Hf3Ti5Co4Au4 (Cm) was studied in r²SCAN, where its mean distance from Hf to its 6 nearest neighbours equals 2.699 Å and its mean distance from Ti to its 6 nearest neighbours equals 2.673 Å.

A neutral vacant O site (3-fold site) in SrFeO2Cl (C2/m) (30-atom supercell) was studied in HSE06 (remark: not the ground state; doubtful), where its theoretical widest gap near the Fermi level equals 0.885 eV.

Within r²SCAN, Sb substituting for Ge in BaMg2Zn2Ge2 (R-3m) (1 in 8) is found to have a density of states within about 0.4 eV of the Fermi level of 0.204 states/eV per atom.

Within r²SCAN, a sheet of MnPt2Se6 is found to have a largest spin moment on one atom of 3.373 μB.